Simulation summary

HSE06 hybrid DFT gives V_Ge^{0} in Y2Zn6Ge3 (P31m) (33-atom cell) a DOS near EF (about ±0.4 eV) of 0.207 states/eV per atom.